lithium barium silver oxide (LiBa2AgO4) (space group I4/mmm)
functional: G0W0@r2SCAN
offset of the lowest direct bandgap above the fundamental bandgap in one-shot GW before excitonic corrections: 0.13 eV